Simulation summary

| formula | system | method | remark | result |
|---|---|---|---|---|
| RuCp2 adsorbed on bare α-MoO3(010) | coverage 0.77 per nm², intact | rev-vdW-DF2//r2SCAN+rVV10 | not checked against measurements; the gap nearly closes, so it's sensitive to the cell and method | adsorption energy (negative if bound) -0.77 eV |
| MeOH adsorbed on Si0.5Ge0.5(100)-(2×1), with one Cl on each dimer atom | coverage 0.82 per nm², intact | rev-vdW-DF2//r2SCAN+rVV10 | not checked against measurements; one random arrangement of the alloy | adsorption energy (negative if bound) -0.28 eV |
| EtSH adsorbed on Ru(0001), with a quarter layer of O in hcp hollows (2×2) | coverage 0.99 per nm², intact | r2SCAN+rVV10 in VASP | not checked against measurements | adsorption energy (negative if bound) -1.71 eV |
| adsorbed Cl atom on the Si-terminated CoSi2(111) surface precovered with 6.3 CH2CHCH2/nm² | 1.12 nm² cell | optB88-vdW//rev-vdW-DF2 | the same calculation in rev-vdW-DF2 missed its lab check on clean surfaces; the surface itself rearranges; the layer rearranges into a higher form than its reference, and a lower one may exist; the search may have missed a lower arrangement of the layer | adsorption energy (negative if bound) -3.34 eV; change in adsorption energy from the clean surface (positive if weaker) -0.18 eV |
| H2O/r-GeO2(110) (clean) | coverage 0.93 per nm², intact | rev-vdW-DF2//r2SCAN+rVV10 | depends on the slab's thickness | adsorption energy (negative if bound) -1.23 eV |
| B2H6 on an a-SiO2 surface with an OH density of 4.1 nm⁻² | coverage 0.69 per nm², intact | r2SCAN+rVV10 | this method missed its lab check; one small patch, and a learned potential made the glass; the surface is metastable, as it has a lower form | adsorption energy (negative if bound) -0.39 eV |
| SiH4 adsorbed on a free monolayer of MoS2 | coverage 0.72 per nm², intact | HSE06-D3//r2SCAN+rVV10 | not checked against measurements | adsorption energy (negative if bound) -0.31 eV |
| H2O adsorbed on W(110), with half a layer of O in threefold hollows (2×1) | coverage 0.88 per nm², intact | RPBE | not checked against measurements | adsorption energy (negative if bound) -0.18 eV |
| adsorbed SiH3CH3 on Ni/Si-terminated NiSi(111) | - | optB88-vdW//rev-vdW-DF2 | the same calculation in rev-vdW-DF2 missed its lab check | adsorption energy (negative if bound) -0.42 eV; formation energy (against CH4(g), SiH4(g) and H2(g)) -0.17 eV |
| MoOCl4 adsorbed on the Mo (110) facet | - | optB88-vdW//rev-vdW-DF2 | the same calculation in rev-vdW-DF2 missed its lab check; some starts fell apart, so it may be short-lived | adsorption energy (negative if bound) -5.98 eV; formation energy (against Mo(s), HCl(g), H2O(g) and H2(g)) -7.14 eV |
| AlCl3 adsorbed on the clean GaSb(110) surface | coverage 0.63 per nm², intact | ωB97M-V//r2SCAN+rVV10 | the same calculation in r2SCAN+rVV10 missed its lab check; counts from the monomer, though the vapour can be largely dimers | adsorption energy (negative if bound) -1.88 eV |
| CH4 adsorbate on the (110) face of fluorinated rutile TiO2, 5.2 terminal F/nm² and 5.2 bridging F/nm² | coverage 0.87 per nm², intact | ωB97M-V//r2SCAN+rVV10 | not checked against measurements; depends on the slab's thickness; the surface is metastable, as it has a lower form | adsorption energy (negative if bound) -0.14 eV |
| surface-bound RuF5 on aluminum-terminated RuAl(100) | - | optB88-vdW//rev-vdW-DF2 | the same calculation in rev-vdW-DF2 missed its lab check | adsorption energy (negative if bound) -9.20 eV; formation energy (against Ru(s), HF(g) and H2(g)) -5.19 eV |
| CpH adsorbed on Si-terminated IrSi(011) (axes b < a < c) | - | rev-vdW-DF2 | this method missed its lab check | adsorption energy (negative if bound) -1.88 eV; formation energy (against CH4(g) and H2(g)) 4.12 eV |
| Ni(PF3)4 adsorbate on the clean (111) surface of copper | coverage 1.14 per nm², intact | vdW-DF2 | the same calculation in r2SCAN+rVV10 missed its lab check; at best metastable, as a reacted form is lower in r2SCAN+rVV10 | adsorption energy (negative if bound) -0.53 eV |
| EtOH adsorbed on fluorinated monoclinic HfO2(-111), with 18.3 F per nm² | coverage 0.76 per nm², intact | rev-vdW-DF2//r2SCAN+rVV10 | not checked against measurements; the surface is metastable, as it has a lower form; a bond of the surface opens | adsorption energy (negative if bound) -1.22 eV |